DFT results

- Hg7S2Te5 (Cm, No. 8): HSE03 (remark: doubtful: the step to a band edge, which was taken from another method's bands, may not hold here) calculated band gap 0.00 eV